Calculated properties

[DFT-r2SCAN] monoclinic Zr6As2O (C2/m): shear modulus G = 67.2 GPa, Young modulus = 174 GPa, Poisson's ratio = 0.29, mass per unit volume = 7.11 g/cc, bulk modulus = 141 GPa, A^U = 0.38
[DFT-r2SCAN] orthorhombic MgGa4S7 (Pmn2_1): shear modulus G = 20.3 GPa, Young modulus = 49.1 GPa, Poisson's ratio = 0.21, mass per unit volume = 3.07 g/cc, bulk modulus = 28.3 GPa, A^U = 0.82
[DFT-r2SCAN] tetragonal CaYSe2 (P4/mmm): shear modulus G = 43.2 GPa, Young modulus = 107 GPa, Poisson's ratio = 0.24, mass per unit volume = 4.83 g/cc, bulk modulus = 68.2 GPa, A^U = 1.0
[DFT-r2SCAN] MoCr4 (I4/m): shear modulus G = 113 GPa, Young modulus = 261 GPa, Poisson's ratio = 0.15, mass per unit volume = 7.49 g/cc, bulk modulus = 124 GPa, A^U = 0.25
[DFT-r2SCAN] MgAg6Sb (P4/mmm): shear modulus G = 20.3 GPa, Young modulus = 56.4 GPa, Poisson's ratio = 0.39, mass per unit volume = 8.93 g/cc, bulk modulus = 87.0 GPa, A^U = 4.0
[DFT-r2SCAN] SrThV2O8 (I-4m2): shear modulus G = 38.5 GPa, Young modulus = 104 GPa, Poisson's ratio = 0.35, mass per unit volume = 5.12 g/cc, bulk modulus = 115 GPa, A^U = 5.9
[r2SCAN+U] monoclinic RbCr(C2O4)2·2H2O (C2/m): shear modulus G = 11.2 GPa, Young modulus = 28.7 GPa, Poisson's ratio = 0.28, mass per unit volume = 2.37 g/cc, bulk modulus = 18.4 GPa, A^U = 2.2
[r2SCAN+rVV10] PtAgBi2 (P-3m1): shear modulus G = 23.9 GPa, Young modulus = 65.6 GPa, Poisson's ratio = 0.37, mass per unit volume = 12.4 g/cc, bulk modulus = 85.8 GPa, A^U = 0.81